Simulation summary

## amorphous oxide of Ga and Zn in the atomic ratio 1:5, Zn atom (bonded to 4 O; to 5 O without the defect; 2.26 Å from the defect) at interstitial H (charge -1; as a hydroxyl; nearest metals Zn at 2.3 Å, Zn at 2.3 Å, Zn at 2.4 Å, Zn at 2.6 Å and Zn at 2.9 Å)
LAK on r²SCAN geometries results
remark: such values missed their lab check; a learned potential made the glass; it may ionize in a larger cell; metals trap two of the electrons, and in HSE06 such forms are almost never as stable as charge +1; includes a lasting rearrangement of the glass
⁶⁷Zn NMR quadrupolar coupling parameter C_Q: 20.7 MHz

## amorphous oxide of In and Zn in the atomic ratio 1:3, Zn atom (bonded to 4 O; 3.11 Å from the defect) at an O vacancy (charge 0; the missing O was bonded to 2 In and 2 Zn; nearest metals Zn at 1.8 Å, In at 2.2 Å, In at 2.2 Å, Zn at 2.4 Å and Zn at 3.1 Å)
DFT-r2SCAN results
remark: such values missed their lab check; a learned potential made the glass; it may ionize in a larger cell
⁶⁷Zn NMR quadrupolar coupling parameter C_Q: -17.7 MHz
EFG asymmetry parameter η: 0.74

## amorphous oxide of Ga and Zn in the atomic ratio 1:2, Zn atom (bonded to 4 O; 3.65 Å from the defect) at interstitial H (charge -1; as a hydroxyl; nearest metals Zn at 2.4 Å, Zn at 2.4 Å, Zn at 2.4 Å, Zn at 2.7 Å and Ga at 2.9 Å)
DFT-r2SCAN results
remark: such values missed their lab check; a learned potential made the glass; it may ionize in a larger cell; metals trap two of the electrons, and in HSE06 such forms are almost never as stable as charge +1; includes a lasting rearrangement of the glass
⁶⁷Zn NMR quadrupolar coupling parameter C_Q: 30.1 MHz
EFG asymmetry parameter η: 0.61

## amorphous oxide of Ga and Zn in the atomic ratio 1:1, Zn atom (bonded to 4 O; 2.72 Å from the defect) at interstitial H (charge -1; as a hydroxyl; nearest metals Zn at 2.4 Å, Zn at 2.5 Å, Ga at 2.6 Å, Zn at 2.7 Å and Ga at 2.9 Å)
DFT-r2SCAN results
remark: such values missed their lab check; a learned potential made the glass; metals trap two of the electrons
⁶⁷Zn NMR quadrupolar coupling parameter C_Q: 18.3 MHz
EFG asymmetry parameter η: 0.32